Computed values

We ran PBEsol+D3 on the (010) surface of AgInSe2 [Pna21] (17.1 Å film) and found that its computed energy gap is 0.62 eV. When bulk AgInSe2 (chalcopyrite, I-42d) is measured, the band gap is 1.24 eV (300 K).
When tetragonal ordered Hg0.5Zn0.5Te [I-42d] is calculated with DFT (r2SCAN), the ΔH_f is -0.38 eV atom⁻¹.
When a (110) slab of cubic CoV [Pm-3m] (6.1 Å slab) is calculated with DFT (r2SCAN) (remark: doubtful), the computed energy gap is 0.00 eV.
When monoclinic Sb6S4Se2Te3 [Cm] is calculated with r2SCAN+D3(BJ), the computed energy gap is 0.49 eV.
When the point defect F_O in tetragonal AgZn2AlO4 [I-42m] (1/20 substitution) is calculated with DFT (r2SCAN), the a is 4.840 Å, the cell length c is 8.407 Å, the average nearest-neighbor distance at the 3-coordinate dopant site is 2.165 Å and the per-atom volume change ΔV/V_0 is 1.603 %.
We ran DFT (r2SCAN) on monoclinic ordered ZrNb1.5Ta0.5Ge2 [Pm] and found that its ΔH_f is -0.63 eV atom⁻¹.
When the neutral point defect V_Rh in tetragonal FeRhNi2 [P4/mmm] (vs. pure elements, 32 atoms/cell) is calculated with PET-OMat-S (machine-learned potential), the E_form is 1.68 eV.
We ran WC on the neutral point defect Ga_i in orthorhombic InGa5P4As2 [C222] (supercell of 24 atoms) and found that its computed HOMO-LUMO gap is 0.000 eV.
We ran DFT (r2SCAN) on a (100) slab of monoclinic HfAu5 [C2/m] (4.4 Å slab) and found that its mean density of states in a window of roughly ±0.2 eV centred on E_F is 0.421 states/eV per atom.
When a (100)-oriented film of IrCu (thickness ≈ 11 Å, indexed as {111} in the underlying cubic cell, Al substituted for the outermost Cu) is calculated with DFT (r2SCAN), the mean density of states in a window of roughly ±0.2 eV centred on E_F is 0.850 states/eV per atom.
When the (010) surface of CoPdAu2Sn4 [C2/m] (4.1 Å film) is calculated with hybrid DFT (HSE06) (remark: doubtful: it includes the strain energy of another functional's geometry), the surface energy is 0.89 J/m^2.
When a (100) slab of tetragonal UAsTe [P4/nmm] (6.1 Å slab) is calculated with DFT (r2SCAN) (remark: doubtful: the cell isn't fully relaxed), the workfunction is 4.25 eV.
We ran OFR2 on the point defect Nb_Ti in tetragonal TiV2Sn [P42/mmc] (Nb doping level: 12.5%) (remark: doubtful: the cells may differ in a second way, such as a distortion that only some of them made, so their differences needn't come from the stated change) and found that its mean density of states in a window of roughly ±0.4 eV centred on E_F is 1.340 states/eV per atom.
We ran hybrid DFT (HSE06) on TiSiO4 [P-421m] and found that its effective mass of electrons is 1.94 m_e.
When CaZn3Ga [Fmm2] is calculated with BEEF-vdW, the mean density of states in a window of roughly ±0.4 eV centred on E_F is 0.418 states/eV per atom.
When the point defect Al_In in orthorhombic SrMg5In2 [Immm] (1/6 substitution) is calculated with optB86b-vdW (remark: doubtful: it includes the strain energy of another functional's geometry), the ΔE_sub is 0.36 eV.
When the neutral point defect Sn_Ag in cubic MgAgSn [F-43m] (vs. pure elements, 24 atoms/cell) is calculated with LAK (remark: doubtful), the E_form is 0.27 eV.
We ran DFT (r2SCAN) on the point defect Ta_Zr in rhombohedral SrLa2ZrO6 [R3] (1/4 substitution) and found that its net spin magnetization integrated over the cell is 1 Bohr magnetons and its maximum site-projected spin moment is 0.335 Bohr magnetons.
When tetragonal MgCo2B2 [I4/mmm] is calculated with DFT (PBEsol), the ΔH_f is -0.34 eV atom⁻¹.
We ran HSE03 on the neutral point defect V_N (site 7 of 8) in monoclinic Hf6ZrNbN8 [Cm] (supercell of 48 atoms) (remark: doubtful: the cells may differ in a second way, such as a distortion that only some of them made, so their differences needn't come from the stated change) and found that its mean density of states in a window of roughly ±0.4 eV centred on E_F is 0.274 states/eV per atom.
We ran HISS on a (001) slab of tetragonal V2MoO6 [P42/mnm] (8.2 Å slab) (remark: doubtful: it includes the strain energy of another functional's geometry) and found that its surface energy is 1.23 J/m^2.
We ran DFT (PBEsol) on monoclinic Na6H2Cl3F [Cm] and found that its ΔH_f is -1.40 eV atom⁻¹.
We ran PET-OMat-S (machine-learned potential) on a (10-10) slab of hexagonal TiCu2 [P6/mmm] (10.9 Å slab) and found that its surface energy is 2.01 J/m^2.
We ran DFT (r2SCAN) on a neutral Cd vacancy (site 3 of 3) in Cd3B2O6 [P-1] (44-atom cell, from the pure elements) and found that its E_form is 5.43 eV.